η-AuSn<sub>4</sub> (001) [Ccce], t<sub>film</sub> = 9.8 Å by DFT-PBEsol -> density of states within about 0.2 eV of the Fermi energy 0.450 states/eV per atom
BiHfPt (110) [I4mm], t<sub>film</sub> = 7.2 Å by WC -> density of states within about 0.2 eV of the Fermi energy 0.736 states/eV per atom
Au<sub>3</sub>CuSn<sub>4</sub> [C2/m] by DFT-PBE -> density of states within about 0.2 eV of the Fermi energy 0.350 states/eV per atom
ordered FeS<sub>0.5</sub>Se<sub>0.5</sub> [P4mm], 2D sheet, layer count 4 by DFT (LDA) (remark: doubtful) -> density of states within about 0.2 eV of the Fermi energy 0.636 states/eV per atom
OsRuB4 [Pmm2], (110) surface, 4.9 Å film by vdW-DF -> density of states within about 0.2 eV of the Fermi energy 0.393 states/eV per atom
MoP2 [C2/m], (100) surface, 3.7 Å film by DFT-PBEsol -> density of states within about 0.2 eV of the Fermi energy 0.642 states/eV per atom
ScSn<sub>3</sub> [P6<sub>3</sub>/mmc] by r²SCAN+SOC -> density of states within about 0.2 eV of the Fermi energy 0.591 states/eV per atom
Pd (110), t<sub>film</sub> = 9.6 Å by DFT-PBEsol (remark: doubtful: the average over energy may be far from the value at the Fermi level itself, and can even change the other way) -> density of states within about 0.2 eV of the Fermi energy 2.277 states/eV per atom
Ta2NbC3 [Immm], (010) surface, 6.7 Å film by DFT-PBE -> density of states within about 0.2 eV of the Fermi energy 0.370 states/eV per atom
GeSiTi (001) [P2/c], t<sub>film</sub> = 6.0 Å by DFT-r2SCAN -> density of states within about 0.2 eV of the Fermi energy 0.605 states/eV per atom
gamma-CMo (11-20), t<sub>film</sub> = 8.7 Å by DFT-r2SCAN -> density of states within about 0.2 eV of the Fermi energy 0.413 states/eV per atom
PtSb2 [P-3m1], (10-10) surface, 3.5 Å film by DFT-r2SCAN -> density of states within about 0.2 eV of the Fermi energy 0.960 states/eV per atom
CuAl2-type CrSb2 [I4/mcm], (101) surface, 8.6 Å film by DFT-PBE -> density of states within about 0.2 eV of the Fermi energy 0.783 states/eV per atom, degree of spin polarisation around E<sub>F</sub> 21.56 %, largest single-site spin moment (m<sub>max</sub>) 2.922 μB
NbS<sub>4</sub>Se<sub>4</sub>W<sub>3</sub> [Cm], 2D sheet, layer count 2 by rev-vdW-DF2 -> density of states within about 0.2 eV of the Fermi energy 0.393 states/eV per atom
ordered Ta<sub>0.5</sub>Nb<sub>0.5</sub>C (10-10) [R-3m], t<sub>film</sub> = 5.5 Å by revPBE -> density of states within about 0.2 eV of the Fermi energy 0.358 states/eV per atom
KNiS<sub>2</sub> (001) [C2/c], t<sub>film</sub> = 7.6 Å by AM05 -> density of states within about 0.2 eV of the Fermi energy 0.912 states/eV per atom
SrPtSi [P213], (001) surface, 6.5 Å film by WC -> density of states within about 0.2 eV of the Fermi energy 0.416 states/eV per atom
L10 CuNi (101), t<sub>film</sub> = 6.0 Å by DFT-PBE (remark: doubtful) -> density of states within about 0.2 eV of the Fermi energy 1.307 states/eV per atom
Nb<sub>3</sub>Si<sub>8</sub>W (010) [Immm], t<sub>film</sub> = 4.1 Å by DFT-PBE -> density of states within about 0.2 eV of the Fermi energy 0.961 states/eV per atom
ordered Hf<sub>0.5</sub>Zr<sub>0.5</sub>Si [Pmn2<sub>1</sub>] by DFT-PBE -> density of states within about 0.2 eV of the Fermi energy 0.234 states/eV per atom
HfN<sub>4</sub>Nb<sub>3</sub> (100) [Imm2], t<sub>film</sub> = 7.5 Å by DFT-r2SCAN -> density of states within about 0.2 eV of the Fermi energy 0.518 states/eV per atom
rhombohedral Sb [R-3m] by DFT-PBE (remark: doubtful) -> density of states within about 0.2 eV of the Fermi energy 0.066 states/eV per atom
rutile O<sub>2</sub>V (001) [P4<sub>2</sub>/mnm], t<sub>film</sub> = 7.0 Å by revPBE -> density of states within about 0.2 eV of the Fermi energy 0.425 states/eV per atom, degree of spin polarisation around E<sub>F</sub> 97.70 %, largest single-site spin moment (m<sub>max</sub>) 0.971 μB
Fe, (111)-oriented film, roughly 12 Å in thickness, outermost Fe sites occupied by Mn by DFT-PBEsol (remark: doubtful) -> density of states within about 0.2 eV of the Fermi energy 1.368 states/eV per atom